| crystal | case | method | remark | sphere-integrated spin magnetization of the escaping fragment at 11.8 fs [μB] | sphere-integrated spin magnetization of the escaping fragment at 22.3 fs [μB] | sphere-integrated spin magnetization of the escaping fragment at 34.3 fs [μB] | sphere-integrated spin magnetization of the escaping fragment at 49.3 fs [μB] | sphere-integrated spin magnetization of the escaping fragment at 65.8 fs [μB] | sphere-integrated spin magnetization of the escaping fragment at 85.3 fs [μB] |
|---|---|---|---|---|---|---|---|---|---|
| hydroxylated monoclinic HfO₂ (1̄11) with terminal and bridging OH densities of 2.3 and 2.3 nm⁻² | recoil ejection of Hf from the surface, kick along the outward normal to the Hf atom, which has 6 Hf-O bonds to the surface and lies 2.28 Å below the highest atom, 1.31 nm² cell at 0 K, one trajectory after a recoil of 22.24 eV, the departing fragment being the kicked atoms with any ligands that hung on them, less any that have broken away | r²SCAN molecular dynamics | may be off, as the trajectory didn't conserve energy well | 0.00 | 0.00 | 0.00 | 0.00 | 0.00 | 0.00 |